Relaxed structures from a DFT study of Mo on Ag's site at the 1/2⟨110⟩ edge dislocation in Ag (Fm-3m)

They can include metastable forms and reference structures, such as a clean host or a free molecule. Learned potentials proposed many of the starting structures, and made any amorphous part.

The defect in the dipole's cell (Ag743Mo), relaxed in PBEsol with the first 500 atoms held:
744
Lattice="44.7243 0 0 0.0742 28.0606 2.4825 0 0 9.93" pbc="T T T"
Ag 2.851 1.278 0.74
Ag 17.828 1.309 0.727
Ag 5.831 1.37 0.713
Ag 8.823 1.406 0.7
Ag 11.834 1.407 0.698
Ag 14.84 1.382 0.706
Ag 26.768 0.944 0.816
Ag 29.738 0.881 0.825
Ag 32.713 0.858 0.827
Ag 35.686 0.871 0.828
Ag 38.652 0.923 0.821
Ag 41.619 1.02 0.801
Ag 23.794 1.052 0.793
Ag 44.594 1.149 0.772
Ag 20.813 1.187 0.76
Ag 2.205 8.219 0.763
Ag 18.615 8.267 0.823
Ag 4.942 8.344 0.886
Ag 15.89 8.344 0.969
Ag 7.666 8.354 1.034
Ag 10.408 8.318 1.119
Ag 13.159 8.323 1.093
Ag 7.291 3.689 1.427
Ag 10.323 3.689 1.405
Ag 13.361 3.683 1.412
Ag 16.388 3.652 1.448
Ag 22.384 3.413 1.539
Ag 1.283 3.509 1.516
Ag 19.396 3.549 1.497
Ag 4.277 3.631 1.471
Ag 36.99 10.206 1.524
Ag 39.812 10.262 1.542
Ag 28.304 3.215 1.581
Ag 31.247 3.175 1.585
Ag 34.188 3.17 1.587
Ag 37.128 3.201 1.586
Ag 25.353 3.294 1.567
Ag 40.073 3.27 1.574
Ag 43.03 3.377 1.551
Ag 42.62 10.367 1.566
Ag 0.684 10.513 1.605
Ag 39.712 17.345 1.584
Ag 3.462 10.659 1.667
Ag 6.243 10.733 1.748
Ag 17.342 10.686 1.708
Ag 42.49 17.479 1.653
Ag 0.55 17.631 1.697
Ag 3.353 17.748 1.724
Ag 6.171 17.817 1.743
Ag 14.646 17.824 1.748
Ag 9.02 10.729 1.817
Ag 11.79 10.718 1.832
Ag 14.562 10.723 1.789
Ag 8.997 17.844 1.758
Ag 11.822 17.844 1.761
Ag 8.808 5.973 2.09
Ag 11.844 5.965 2.076
Ag 14.892 5.957 2.115
Ag 17.975 5.896 2.209
Ag 5.738 5.956 2.161
Ag 41.464 5.625 2.344
Ag 23.972 5.651 2.331
Ag 44.409 5.737 2.311
Ag 21.005 5.773 2.288
Ag 2.676 5.865 2.253
Ag 29.819 5.511 2.363
Ag 32.726 5.492 2.366
Ag 35.631 5.503 2.367
Ag 38.542 5.545 2.361
Ag 26.904 5.562 2.354
Ag 38.371 12.588 2.378
Ag 41.173 12.672 2.41
Ag 43.964 12.809 2.443
Ag 7.437 27.154 2.445
Ag 10.408 27.176 2.444
Ag 13.383 27.163 2.445
Ag 2.026 12.96 2.481
Ag 4.818 13.067 2.527
Ag 40.976 19.775 2.482
Ag 40.269 26.726 2.541
Ag 43.249 26.849 2.509
Ag 1.503 26.981 2.479
Ag 19.326 27.015 2.471
Ag 4.472 27.089 2.455
Ag 16.354 27.112 2.452
Ag 7.614 13.105 2.576
Ag 10.404 13.104 2.605
Ag 13.193 13.098 2.594
Ag 15.985 13.076 2.55
Ag 43.745 19.926 2.555
Ag 1.839 20.052 2.575
Ag 4.688 20.14 2.578
Ag 7.549 20.188 2.581
Ag 10.413 20.203 2.584
Ag 13.275 20.193 2.583
Ag 34.289 26.625 2.573
Ag 37.287 26.649 2.564
Ag 1.36 1.215 3.238
Ag 4.34 1.331 3.207
Ag 19.32 1.252 3.226
Ag 7.325 1.394 3.187
Ag 10.328 1.41 3.181
Ag 13.339 1.399 3.183
Ag 16.335 1.353 3.197
Ag 34.17 7.833 3.171
Ag 37.033 7.854 3.174
Ag 39.893 7.911 3.177
Ag 42.737 8.008 3.181
Ag 0.821 8.142 3.21
Ag 39.749 14.986 3.238
Ag 28.253 0.907 3.305
Ag 31.225 0.865 3.309
Ag 34.2 0.86 3.31
Ag 37.169 0.891 3.308
Ag 25.282 0.993 3.289
Ag 40.134 0.966 3.295
Ag 22.304 1.118 3.26
Ag 43.105 1.082 3.269
Ag 19.987 8.192 3.252
Ag 3.578 8.291 3.299
Ag 42.539 15.107 3.282
Ag 0.601 15.26 3.319
Ag 17.251 8.322 3.375
Ag 6.304 8.363 3.445
Ag 3.395 15.386 3.351
Ag 6.198 15.457 3.383
Ag 9.004 15.478 3.409
Ag 11.808 15.476 3.415
Ag 14.612 15.46 3.395
Ag 0.195 22.325 3.434
Ag 3.134 22.431 3.405
Ag 6.052 22.502 3.391
Ag 8.961 22.537 3.387
Ag 11.866 22.54 3.388
Ag 14.774 22.515 3.392
Ag 14.527 8.338 3.522
Ag 41.941 22.197 3.485
Ag 9.034 8.334 3.572
Ag 11.785 8.315 3.603
Ag 38.895 22.092 3.571
Ag 5.781 3.67 3.93
Ag 8.806 3.692 3.894
Ag 11.843 3.686 3.887
Ag 14.876 3.675 3.91
Ag 23.871 3.349 4.037
Ag 41.549 3.32 4.047
Ag 44.516 3.442 4.017
Ag 20.892 3.481 4.002
Ag 2.778 3.575 3.977
Ag 17.894 3.609 3.955
Ag 38.402 10.228 4.015
Ag 41.218 10.309 4.035
Ag 26.83 3.249 4.058
Ag 29.776 3.19 4.066
Ag 32.718 3.168 4.068
Ag 35.658 3.181 4.069
Ag 38.599 3.23 4.064
Ag 44.016 10.436 4.065
Ag 2.073 10.59 4.115
Ag 41.101 17.405 4.104
Ag 4.852 10.708 4.189
Ag 15.952 10.715 4.233
Ag 43.88 17.557 4.16
Ag 1.949 17.695 4.195
Ag 4.76 17.789 4.216
Ag 7.584 17.835 4.234
Ag 10.41 17.846 4.244
Ag 13.234 17.837 4.239
Ag 43.327 24.556 4.23
Ag 1.575 24.684 4.197
Ag 4.529 24.784 4.176
Ag 7.472 24.844 4.168
Ag 16.298 24.805 4.175
Ag 10.412 24.866 4.168
Ag 13.353 24.854 4.169
Ag 7.633 10.738 4.27
Ag 10.406 10.721 4.314
Ag 13.175 10.72 4.3
Ag 37.328 24.352 4.319
Ag 40.337 24.427 4.273
Ag 16.433 5.937 4.64
Ag 7.278 5.972 4.6
Ag 10.327 5.968 4.559
Ag 13.363 5.963 4.571
Ag 19.499 5.839 4.736
Ag 4.199 5.92 4.693
Ag 28.363 5.532 4.842
Ag 31.273 5.498 4.847
Ag 34.178 5.494 4.849
Ag 37.086 5.52 4.848
Ag 25.441 5.602 4.827
Ag 40.001 5.581 4.837
Ag 22.495 5.708 4.795
Ag 42.932 5.678 4.812
Ag 1.173 5.801 4.769
Ag 39.773 12.623 4.877
Ag 42.57 12.736 4.909
Ag 0.633 12.886 4.944
Ag 39.609 19.711 4.902
Ag 2.988 27.04 4.948
Ag 5.954 27.127 4.931
Ag 14.869 27.143 4.93
Ag 17.839 27.069 4.942
Ag 8.922 27.17 4.926
Ag 11.896 27.174 4.927
Ag 3.421 13.022 4.986
Ag 6.216 13.094 5.035
Ag 42.354 19.851 5.01
Ag 38.779 26.68 5.037
Ag 41.759 26.784 5.008
Ag 44.739 26.916 4.976
Ag 20.815 26.952 4.968
Ag 9.01 13.107 5.078
Ag 11.798 13.101 5.087
Ag 14.588 13.092 5.058
Ag 0.425 19.994 5.052
Ag 3.261 20.101 5.06
Ag 6.118 20.168 5.062
Ag 8.981 20.199 5.065
Ag 11.844 20.201 5.067
Ag 14.705 20.178 5.064
Ag 35.791 26.632 5.053
Ag 44.594 1.149 5.736
Ag 20.813 1.187 5.725
Ag 2.851 1.278 5.705
Ag 17.828 1.309 5.692
Ag 5.831 1.37 5.678
Ag 8.823 1.406 5.665
Ag 11.834 1.407 5.663
Ag 14.84 1.382 5.671
Ag 35.602 7.84 5.655
Ag 38.464 7.878 5.658
Ag 41.318 7.954 5.66
Ag 44.147 8.07 5.673
Ag 2.206 8.219 5.728
Ag 41.145 15.039 5.744
Ag 26.768 0.944 5.781
Ag 29.738 0.881 5.79
Ag 32.713 0.858 5.792
Ag 35.686 0.87 5.793
Ag 38.651 0.923 5.786
Ag 41.619 1.02 5.766
Ag 23.794 1.052 5.758
Ag 18.615 8.267 5.788
Ag 43.932 15.184 5.784
Ag 1.997 15.329 5.818
Ag 4.796 15.429 5.849
Ag 4.942 8.344 5.851
Ag 15.89 8.344 5.934
Ag 7.601 15.472 5.88
Ag 10.407 15.479 5.898
Ag 13.21 15.471 5.89
Ag 43.437 22.262 5.939
Ag 1.668 22.382 5.9
Ag 4.594 22.471 5.879
Ag 7.507 22.523 5.871
Ag 10.414 22.542 5.87
Ag 13.32 22.531 5.872
Ag 16.231 22.489 5.879
Ag 7.666 8.354 5.999
Ag 40.428 22.137 6.005
Ag 10.408 8.318 6.084
Ag 13.159 8.323 6.058
Ag 4.277 3.631 6.436
Ag 7.291 3.689 6.392
Ag 10.324 3.689 6.37
Ag 13.361 3.683 6.378
Ag 16.388 3.652 6.413
Ag 28.304 3.215 6.546
Ag 25.353 3.294 6.532
Ag 40.073 3.27 6.54
Ag 22.384 3.413 6.504
Ag 43.03 3.377 6.516
Ag 1.283 3.509 6.481
Ag 19.396 3.549 6.462
Ag 36.99 10.206 6.489
Ag 39.812 10.262 6.507
Ag 42.62 10.367 6.531
Ag 39.712 17.345 6.549
Ag 31.247 3.175 6.55
Ag 34.188 3.17 6.552
Ag 37.128 3.201 6.55
Ag 0.684 10.512 6.57
Ag 3.462 10.659 6.632
Ag 42.49 17.479 6.618
Ag 8.942 24.859 6.65
Ag 6.243 10.733 6.713
Ag 17.343 10.687 6.673
Ag 0.55 17.631 6.662
Ag 3.353 17.748 6.689
Ag 6.171 17.817 6.708
Ag 8.997 17.844 6.723
Ag 11.822 17.844 6.725
Ag 14.646 17.824 6.713
Ag 41.834 24.489 6.733
Ag 0.092 24.622 6.695
Ag 3.054 24.738 6.667
Ag 6.001 24.819 6.653
Ag 14.825 24.834 6.654
Ag 17.773 24.765 6.664
Ag 11.883 24.864 6.651
Ag 9.02 10.73 6.781
Ag 11.79 10.718 6.797
Ag 14.563 10.723 6.754
Ag 38.835 24.379 6.779
Ag 11.843 5.965 7.041
Ag 5.738 5.956 7.126
Ag 8.807 5.973 7.055
Ag 14.893 5.957 7.08
Ag 2.676 5.865 7.218
Ag 17.974 5.896 7.174
Ag 29.819 5.511 7.328
Ag 32.726 5.492 7.331
Ag 35.631 5.503 7.332
Ag 38.542 5.546 7.326
Ag 26.904 5.562 7.319
Ag 41.464 5.625 7.309
Ag 23.972 5.651 7.296
Ag 44.409 5.737 7.276
Ag 21.005 5.773 7.252
Ag 38.371 12.589 7.343
Ag 41.173 12.673 7.375
Ag 43.964 12.809 7.408
Ag 2.026 12.96 7.446
Ag 40.976 19.775 7.447
Ag 1.503 26.981 7.444
Ag 19.326 27.015 7.436
Ag 4.472 27.089 7.42
Ag 16.354 27.112 7.416
Ag 7.437 27.154 7.41
Ag 10.408 27.176 7.409
Ag 13.383 27.163 7.411
Ag 4.818 13.067 7.492
Ag 7.614 13.105 7.541
Ag 15.985 13.076 7.515
Ag 43.745 19.926 7.52
Ag 1.839 20.052 7.54
Ag 4.688 20.14 7.543
Ag 7.549 20.188 7.546
Ag 10.413 20.203 7.549
Ag 13.275 20.193 7.548
Ag 34.289 26.625 7.538
Ag 37.287 26.649 7.529
Ag 40.269 26.726 7.506
Ag 43.249 26.849 7.474
Ag 10.404 13.104 7.57
Ag 13.192 13.098 7.559
Ag 10.327 1.41 8.146
Ag 13.339 1.398 8.148
Ag 34.17 7.833 8.136
Ag 37.033 7.854 8.139
Ag 39.893 7.911 8.141
Ag 42.737 8.008 8.146
Ag 22.304 1.118 8.225
Ag 43.105 1.082 8.234
Ag 1.36 1.215 8.203
Ag 4.34 1.331 8.172
Ag 19.32 1.252 8.191
Ag 7.325 1.394 8.152
Ag 16.335 1.353 8.162
Ag 0.821 8.142 8.175
Ag 19.987 8.192 8.217
Ag 39.749 14.986 8.203
Ag 42.539 15.107 8.247
Ag 28.253 0.907 8.27
Ag 31.225 0.865 8.274
Ag 34.2 0.86 8.275
Ag 37.169 0.891 8.273
Ag 25.282 0.993 8.254
Ag 40.134 0.966 8.26
Ag 3.578 8.291 8.264
Ag 17.251 8.322 8.34
Ag 0.601 15.26 8.284
Ag 3.395 15.386 8.316
Ag 6.198 15.457 8.348
Ag 6.304 8.363 8.41
Ag 9.004 15.478 8.374
Ag 11.808 15.476 8.38
Ag 14.612 15.46 8.36
Ag 41.941 22.198 8.45
Ag 0.196 22.325 8.399
Ag 3.134 22.43 8.37
Ag 6.052 22.502 8.356
Ag 8.961 22.537 8.352
Ag 11.866 22.54 8.353
Ag 14.774 22.515 8.357
Ag 9.034 8.333 8.537
Ag 14.527 8.338 8.487
Ag 38.895 22.092 8.536
Ag 11.785 8.315 8.568
Ag 2.778 3.575 8.942
Ag 17.894 3.609 8.92
Ag 5.782 3.67 8.895
Ag 8.805 3.692 8.86
Ag 11.843 3.686 8.852
Ag 14.877 3.675 8.874
Ag 26.83 3.249 9.023
Ag 29.776 3.19 9.031
Ag 32.718 3.168 9.033
Ag 35.658 3.181 9.034
Ag 38.599 3.23 9.029
Ag 23.871 3.349 9.002
Ag 41.55 3.319 9.012
Ag 44.516 3.442 8.982
Ag 20.893 3.481 8.967
Ag 38.402 10.228 8.98
Ag 41.218 10.309 9
Ag 44.016 10.436 9.03
Ag 2.073 10.59 9.08
Ag 41.101 17.405 9.068
Ag 43.88 17.557 9.124
Ag 4.529 24.783 9.141
Ag 7.472 24.844 9.133
Ag 16.298 24.805 9.14
Ag 10.413 24.866 9.133
Ag 13.353 24.854 9.134
Ag 4.852 10.708 9.154
Ag 7.633 10.737 9.235
Ag 15.952 10.715 9.198
Ag 1.949 17.695 9.159
Ag 4.761 17.789 9.18
Ag 7.584 17.835 9.198
Ag 10.41 17.847 9.208
Ag 13.234 17.837 9.203
Ag 40.337 24.427 9.238
Ag 43.327 24.556 9.195
Ag 1.575 24.684 9.162
Ag 10.405 10.721 9.279
Ag 13.175 10.721 9.265
Ag 37.328 24.352 9.284
Ag 10.328 5.968 9.524
Ag 13.363 5.963 9.535
Ag 16.434 5.937 9.606
Ag 7.278 5.973 9.566
Ag 1.173 5.801 9.734
Ag 19.5 5.839 9.701
Ag 4.199 5.92 9.658
Ag 28.363 5.532 9.807
Ag 31.273 5.498 9.812
Ag 34.178 5.494 9.814
Ag 37.086 5.52 9.813
Ag 25.441 5.602 9.792
Ag 40.001 5.581 9.802
Ag 22.495 5.708 9.76
Ag 42.932 5.678 9.777
Ag 39.773 12.623 9.842
Ag 42.57 12.736 9.874
Ag 0.633 12.886 9.909
Ag 39.609 19.711 9.866
Ag 44.739 26.916 9.94
Ag 2.988 27.04 9.912
Ag 20.815 26.952 9.932
Ag 5.954 27.127 9.895
Ag 14.869 27.143 9.894
Ag 17.839 27.069 9.906
Ag 8.921 27.17 9.89
Ag 11.896 27.174 9.892
Ag 3.421 13.022 9.951
Ag 6.216 13.094 10
Ag 9.01 13.106 10.043
Ag 14.588 13.092 10.023
Ag 42.354 19.851 9.974
Ag 0.425 19.994 10.016
Ag 3.261 20.101 10.024
Ag 6.118 20.168 10.026
Ag 8.981 20.199 10.029
Ag 11.844 20.201 10.031
Ag 14.705 20.178 10.028
Ag 35.791 26.632 10.017
Ag 38.779 26.68 10.001
Ag 41.759 26.784 9.972
Ag 11.798 13.101 10.052
Ag 35.602 7.84 10.62
Ag 38.464 7.878 10.623
Ag 41.318 7.954 10.625
Ag 44.147 8.07 10.638
Ag 41.145 15.039 10.708
Ag 43.932 15.184 10.748
Ag 1.997 15.329 10.782
Ag 4.796 15.429 10.813
Ag 7.601 15.472 10.844
Ag 4.595 22.471 10.843
Ag 7.507 22.523 10.835
Ag 10.414 22.542 10.834
Ag 13.32 22.531 10.836
Ag 16.231 22.489 10.843
Ag 10.406 15.479 10.862
Ag 13.21 15.471 10.854
Ag 43.437 22.262 10.903
Ag 1.668 22.382 10.864
Ag 40.428 22.137 10.969
Ag 3.054 24.739 11.631
Ag 6.002 24.819 11.617
Ag 14.825 24.834 11.618
Ag 17.773 24.765 11.628
Ag 8.943 24.859 11.614
Ag 11.883 24.864 11.615
Ag 38.835 24.379 11.743
Ag 41.834 24.489 11.697
Ag 0.092 24.622 11.659
Ag 21.37 8.112 0.733
Ag 28.516 10.226 1.527
Ag 31.34 10.191 1.512
Ag 34.164 10.189 1.512
Ag 25.703 10.294 1.551
Ag 22.902 10.406 1.584
Ag 20.122 10.563 1.635
Ag 25.845 17.375 1.57
Ag 23.06 17.516 1.645
Ag 20.273 17.664 1.699
Ag 17.467 17.768 1.725
Ag 30.029 19.699 2.214
Ag 32.776 19.719 2.153
Ag 35.522 19.693 2.203
Ag 32.759 12.558 2.338
Ag 35.565 12.558 2.349
Ag 38.248 19.675 2.344
Ag 27.154 12.617 2.382
Ag 29.957 12.569 2.351
Ag 24.356 12.708 2.419
Ag 27.303 19.701 2.361
Ag 21.569 12.856 2.457
Ag 18.779 12.996 2.5
Ag 24.576 19.805 2.49
Ag 25.292 26.754 2.534
Ag 22.304 26.886 2.503
Ag 21.804 19.959 2.551
Ag 18.984 20.079 2.572
Ag 16.135 20.154 2.578
Ag 31.277 26.63 2.573
Ag 28.274 26.667 2.56
Ag 31.307 7.837 3.171
Ag 25.596 7.934 3.177
Ag 28.447 7.868 3.172
Ag 22.768 8.042 3.196
Ag 31.373 14.935 3.154
Ag 34.162 14.928 3.153
Ag 36.954 14.932 3.188
Ag 25.789 15.018 3.235
Ag 28.581 14.954 3.184
Ag 23 15.147 3.287
Ag 20.21 15.297 3.325
Ag 17.415 15.406 3.361
Ag 20.631 22.357 3.431
Ag 17.692 22.454 3.403
Ag 23.608 22.231 3.479
Ag 26.651 22.113 3.572
Ag 29.726 22.068 3.658
Ag 32.777 22.069 3.679
Ag 35.817 22.061 3.654
Ag 32.768 17.315 3.921
Ag 35.542 17.301 3.949
Ag 27.108 10.248 4.021
Ag 29.927 10.205 4.001
Ag 32.751 10.191 3.992
Ag 35.578 10.193 3.999
Ag 24.301 10.342 4.048
Ag 27.224 17.332 4.029
Ag 30.003 17.309 3.956
Ag 38.32 17.309 4.024
Ag 21.512 10.485 4.089
Ag 24.444 17.438 4.101
Ag 18.733 10.633 4.151
Ag 21.67 17.594 4.159
Ag 18.871 17.723 4.194
Ag 16.058 17.801 4.22
Ag 22.227 24.588 4.224
Ag 19.252 24.715 4.192
Ag 31.256 24.344 4.346
Ag 34.298 24.344 4.348
Ag 28.227 24.371 4.316
Ag 25.217 24.459 4.268
Ag 31.399 19.712 4.649
Ag 34.152 19.712 4.646
Ag 28.555 12.587 4.846
Ag 31.359 12.561 4.826
Ag 34.163 12.555 4.822
Ag 36.968 12.568 4.846
Ag 28.665 19.683 4.766
Ag 36.886 19.674 4.751
Ag 25.754 12.653 4.882
Ag 22.961 12.777 4.923
Ag 25.945 19.736 4.917
Ag 20.174 12.93 4.959
Ag 17.383 13.045 5.008
Ag 23.197 19.885 5.008
Ag 20.4 20.025 5.048
Ag 26.782 26.702 5.035
Ag 23.798 26.819 5.001
Ag 17.561 20.122 5.058
Ag 29.773 26.642 5.052
Ag 32.781 26.623 5.056
Ag 29.977 14.939 5.648
Ag 32.768 14.931 5.631
Ag 35.557 14.927 5.65
Ag 29.875 7.849 5.654
Ag 32.74 7.831 5.651
Ag 27.019 7.895 5.659
Ag 24.178 7.983 5.667
Ag 21.37 8.113 5.697
Ag 27.185 14.969 5.69
Ag 38.352 14.95 5.695
Ag 24.393 15.074 5.745
Ag 21.606 15.224 5.787
Ag 18.814 15.359 5.826
Ag 16.013 15.44 5.861
Ag 22.115 22.294 5.934
Ag 19.157 22.41 5.897
Ag 25.119 22.171 6.002
Ag 28.184 22.078 6.1
Ag 37.353 22.066 6.101
Ag 31.253 22.066 6.155
Ag 34.294 22.064 6.158
Ag 31.386 17.313 6.42
Ag 34.154 17.309 6.407
Ag 28.516 10.225 6.492
Ag 31.34 10.189 6.478
Ag 34.164 10.19 6.476
Ag 25.703 10.293 6.516
Ag 22.902 10.403 6.549
Ag 28.605 17.308 6.487
Ag 36.929 17.297 6.466
Ag 20.122 10.564 6.6
Ag 25.835 17.368 6.561
Ag 23.056 17.516 6.621
Ag 20.272 17.665 6.659
Ag 17.467 17.768 6.691
Ag 23.718 24.524 6.728
Ag 20.737 24.655 6.687
Ag 29.739 24.348 6.818
Ag 32.777 24.344 6.832
Ag 35.816 24.342 6.819
Ag 26.721 24.398 6.778
Ag 32.775 19.718 7.114
Ag 30.033 19.705 7.174
Ag 35.523 19.691 7.17
Ag 27.154 12.618 7.349
Ag 29.956 12.571 7.316
Ag 32.759 12.557 7.303
Ag 35.564 12.559 7.315
Ag 27.305 19.672 7.337
Ag 38.248 19.675 7.309
Ag 24.357 12.709 7.385
Ag 21.569 12.854 7.423
Ag 24.572 19.812 7.449
Ag 18.781 12.998 7.465
Ag 21.804 19.961 7.519
Ag 18.983 20.079 7.537
Ag 16.134 20.155 7.544
Ag 31.275 26.628 7.538
Ag 28.275 26.663 7.527
Ag 25.292 26.752 7.501
Ag 22.305 26.885 7.467
Ag 31.307 7.837 8.136
Ag 25.596 7.936 8.143
Ag 28.446 7.87 8.138
Ag 31.37 14.935 8.118
Ag 34.159 14.929 8.118
Ag 22.769 8.043 8.161
Ag 36.952 14.932 8.154
Ag 25.794 15.033 8.205
Ag 28.576 14.969 8.157
Ag 23.002 15.146 8.25
Ag 20.215 15.298 8.29
Ag 17.416 15.407 8.326
Ag 23.605 22.233 8.447
Ag 20.628 22.359 8.393
Ag 17.691 22.455 8.369
Ag 26.652 22.104 8.534
Ag 29.734 22.07 8.624
Ag 32.77 22.066 8.643
Ag 35.816 22.06 8.62
Ag 29.995 17.31 8.92
Ag 32.78 17.314 8.887
Ag 35.547 17.3 8.914
Ag 29.926 10.208 8.965
Ag 32.752 10.188 8.958
Ag 35.578 10.193 8.964
Ag 24.302 10.347 9.013
Ag 27.108 10.254 8.986
Mo 27.224 17.336 8.991
Ag 38.325 17.309 8.99
Ag 21.511 10.482 9.055
Ag 18.732 10.634 9.116
Ag 24.451 17.436 9.066
Ag 21.658 17.595 9.124
Ag 18.865 17.723 9.161
Ag 16.053 17.802 9.185
Ag 25.221 24.449 9.234
Ag 22.222 24.592 9.189
Ag 19.251 24.716 9.156
Ag 34.296 24.341 9.311
Ag 28.226 24.364 9.282
Ag 31.261 24.35 9.313
Ag 31.397 19.713 9.615
Ag 34.148 19.709 9.61
Ag 28.664 19.668 9.73
Ag 36.885 19.673 9.716
Ag 28.555 12.592 9.814
Ag 31.359 12.56 9.788
Ag 34.164 12.554 9.79
Ag 36.969 12.567 9.809
Ag 25.755 12.662 9.849
Ag 22.96 12.776 9.885
Ag 20.173 12.93 9.927
Ag 25.948 19.718 9.872
Ag 17.383 13.045 9.971
Ag 23.202 19.886 9.975
Ag 20.402 20.024 10.012
Ag 17.564 20.123 10.023
Ag 29.771 26.641 10.017
Ag 32.784 26.626 10.021
Ag 26.782 26.7 9.999
Ag 23.8 26.814 9.965
Ag 32.74 7.831 10.617
Ag 27.019 7.898 10.623
Ag 29.876 7.851 10.618
Ag 24.178 7.985 10.631
Ag 29.983 14.935 10.618
Ag 32.769 14.932 10.595
Ag 35.558 14.927 10.615
Ag 27.187 14.996 10.647
Ag 38.353 14.95 10.66
Ag 24.39 15.07 10.713
Ag 21.606 15.225 10.754
Ag 16.013 15.439 10.826
Ag 18.814 15.359 10.789
Ag 22.112 22.295 10.898
Ag 19.159 22.409 10.861
Ag 25.118 22.162 10.966
Ag 28.201 22.083 11.066
Ag 31.251 22.066 11.122
Ag 34.291 22.064 11.119
Ag 37.353 22.067 11.066
Ag 28.612 17.319 11.423
Ag 31.387 17.315 11.373
Ag 34.155 17.309 11.378
Ag 36.929 17.297 11.43
Ag 26.72 24.396 11.743
Ag 23.717 24.525 11.692
Ag 20.737 24.655 11.654
Ag 32.777 24.343 11.797
Ag 35.815 24.342 11.783
Ag 29.741 24.355 11.786
